First-principles data

DFT (LDA) gives trigonal barium tantalum selenide BaTa₂Se₆ (P-31m) a directional harmonic mean hole mass ⟨1/m_h*⟩⁻¹ of 0.257 m_e, a C11 of 78.22 GPa, a C12 of 56.65 GPa, a C13 of 25.40 GPa and a C33 of 43.86 GPa.